Calculated properties

gaseous MgH(NMe2), name: (dimethylamido)hydridomagnesium by G0W0@ωB97X-D3(BJ)//ωB97X-D3(BJ) (remark: not checked against measurements) -> ionization energy of occupied level 2, counted from the highest, degenerate levels grouped 10.3 eV, ionization energy of occupied level 3, counted from the highest, degenerate levels grouped 11.3 eV, ionization energy of occupied level 4, counted from the highest, degenerate levels grouped 12.7 eV, ionization energy of occupied level 5, counted from the highest, degenerate levels grouped 13.5 eV, ionization energy of occupied level 6, counted from the highest, degenerate levels grouped 14.6 eV, ionization energy of occupied level 7, counted from the highest, degenerate levels grouped 15.0 eV
gaseous InMe3(NCMe), name: (acetonitrile)trimethylindium by G0W0@ωB97X-D3(BJ)//ωB97X-D3(BJ) (remark: not checked against measurements) -> ionization energy of occupied level 2, counted from the highest, degenerate levels grouped 11.4 eV, ionization energy of occupied level 3, counted from the highest, degenerate levels grouped 12.9 eV, ionization energy of occupied level 4, counted from the highest, degenerate levels grouped 13.6 eV, ionization energy of occupied level 5, counted from the highest, degenerate levels grouped 15.3 eV, ionization energy of occupied level 6, counted from the highest, degenerate levels grouped 17.0 eV, ionization energy of occupied level 7, counted from the highest, degenerate levels grouped 18.3 eV
gaseous SbH2Et, name: ethyldihydridoantimony by G0W0@ωB97X-D3(BJ)//ωB97X-D3(BJ) (remark: not checked against measurements) -> ionization energy of occupied level 2, counted from the highest, degenerate levels grouped 10.9 eV, ionization energy of occupied level 3, counted from the highest, degenerate levels grouped 11.8 eV, ionization energy of occupied level 4, counted from the highest, degenerate levels grouped 12.9 eV, ionization energy of occupied level 5, counted from the highest, degenerate levels grouped 13.3 eV, ionization energy of occupied level 6, counted from the highest, degenerate levels grouped 14.6 eV, ionization energy of occupied level 7, counted from the highest, degenerate levels grouped 15.6 eV
gaseous SnMeF3, name: trifluoro(methyl)tin by G0W0@ωB97X-D3(BJ)//ωB97X-D3(BJ) (remark: not checked against measurements) -> ionization energy of occupied level 2, counted from the highest, degenerate levels grouped 14.6 eV, ionization energy of occupied level 3, counted from the highest, degenerate levels grouped 14.9 eV, ionization energy of occupied level 4, counted from the highest, degenerate levels grouped 15.6 eV, ionization energy of occupied level 5, counted from the highest, degenerate levels grouped 16.3 eV, ionization energy of occupied level 6, counted from the highest, degenerate levels grouped 18.4 eV, ionization energy of occupied level 7, counted from the highest, degenerate levels grouped 24.2 eV
gaseous ZnH(SiMe3), name: hydrido(trimethylsilyl)zinc by G0W0@ωB97X-D3(BJ)//ωB97X-D3(BJ) (remark: not checked against measurements) -> ionization energy of occupied level 2, counted from the highest, degenerate levels grouped 10.8 eV, ionization energy of occupied level 3, counted from the highest, degenerate levels grouped 11.6 eV, ionization energy of occupied level 4, counted from the highest, degenerate levels grouped 13.7 eV, ionization energy of occupied level 5, counted from the highest, degenerate levels grouped 14.4 eV, ionization energy of occupied level 6, counted from the highest, degenerate levels grouped 15.4 eV, ionization energy of occupied level 7, counted from the highest, degenerate levels grouped 16.8 eV
gaseous ZnEt2(py), name: diethyl(pyridine)zinc by G0W0@ωB97X-D3(BJ)//ωB97X-D3(BJ) (remark: not checked against measurements) -> ionization energy of occupied level 2, counted from the highest, degenerate levels grouped 9.0 eV, ionization energy of occupied level 3, counted from the highest, degenerate levels grouped 10.2 eV, ionization energy of occupied level 4, counted from the highest, degenerate levels grouped 11.3 eV, ionization energy of occupied level 5, counted from the highest, degenerate levels grouped 11.6 eV, ionization energy of occupied level 6, counted from the highest, degenerate levels grouped 11.6 eV, ionization energy of occupied level 7, counted from the highest, degenerate levels grouped 11.9 eV
gaseous CaCl2, name: calcium dichloride by G0W0@ωB97X-D3(BJ)//ωB97X-D3(BJ) (remark: not checked against measurements) -> ionization energy of occupied level 2, counted from the highest, degenerate levels grouped 11.4 eV, ionization energy of occupied level 3, counted from the highest, degenerate levels grouped 12.3 eV, ionization energy of occupied level 4, counted from the highest, degenerate levels grouped 23.4 eV
gaseous SnBr3I, name: tribromoiodotin by G0W0@ωB97X-D3(BJ)//ωB97X-D3(BJ) (remark: not checked against measurements) -> ionization energy of occupied level 2, counted from the highest, degenerate levels grouped 11.1 eV, ionization energy of occupied level 3, counted from the highest, degenerate levels grouped 11.5 eV, ionization energy of occupied level 4, counted from the highest, degenerate levels grouped 12.9 eV, ionization energy of occupied level 5, counted from the highest, degenerate levels grouped 13.1 eV, ionization energy of occupied level 6, counted from the highest, degenerate levels grouped 16.7 eV, ionization energy of occupied level 7, counted from the highest, degenerate levels grouped 21.9 eV
gaseous Mg(NCO)2, name: bis(isocyanato)magnesium by G0W0@ωB97X-D3(BJ)//ωB97X-D3(BJ) (remark: not checked against measurements) -> ionization energy of occupied level 2, counted from the highest, degenerate levels grouped 15.5 eV, ionization energy of occupied level 3, counted from the highest, degenerate levels grouped 15.9 eV, ionization energy of occupied level 4, counted from the highest, degenerate levels grouped 16.4 eV, ionization energy of occupied level 5, counted from the highest, degenerate levels grouped 17.3 eV, ionization energy of occupied level 6, counted from the highest, degenerate levels grouped 17.5 eV, ionization energy of occupied level 7, counted from the highest, degenerate levels grouped 28.3 eV
gaseous SnCl3(OSiH3), name: trichloro(siloxo)tin by G0W0@ωB97X-D3(BJ)//ωB97X-D3(BJ) (remark: not checked against measurements) -> ionization energy of occupied level 2, counted from the highest, degenerate levels grouped 12.1 eV, ionization energy of occupied level 3, counted from the highest, degenerate levels grouped 12.4 eV, ionization energy of occupied level 4, counted from the highest, degenerate levels grouped 12.8 eV, ionization energy of occupied level 5, counted from the highest, degenerate levels grouped 13.7 eV, ionization energy of occupied level 6, counted from the highest, degenerate levels grouped 14.7 eV, ionization energy of occupied level 7, counted from the highest, degenerate levels grouped 15.0 eV
gaseous TeH(hmds), name: (bis(trimethylsilyl)amido)hydridotellurium by G0W0@ωB97X-D3(BJ)//ωB97X-D3(BJ) (remark: not checked against measurements) -> ionization energy of occupied level 2, counted from the highest, degenerate levels grouped 9.1 eV, ionization energy of occupied level 3, counted from the highest, degenerate levels grouped 10.6 eV, ionization energy of occupied level 4, counted from the highest, degenerate levels grouped 10.8 eV, ionization energy of occupied level 5, counted from the highest, degenerate levels grouped 11.2 eV, ionization energy of occupied level 6, counted from the highest, degenerate levels grouped 11.9 eV, ionization energy of occupied level 7, counted from the highest, degenerate levels grouped 12.0 eV
gaseous MgI(NH2), name: amidoiodomagnesium by G0W0@ωB97X-D3(BJ)//ωB97X-D3(BJ) (remark: not checked against measurements) -> ionization energy of occupied level 2, counted from the highest, degenerate levels grouped 9.8 eV, ionization energy of occupied level 3, counted from the highest, degenerate levels grouped 10.9 eV, ionization energy of occupied level 4, counted from the highest, degenerate levels grouped 12.9 eV, ionization energy of occupied level 5, counted from the highest, degenerate levels grouped 15.6 eV, ionization energy of occupied level 6, counted from the highest, degenerate levels grouped 20.5 eV, ionization energy of occupied level 7, counted from the highest, degenerate levels grouped 25.4 eV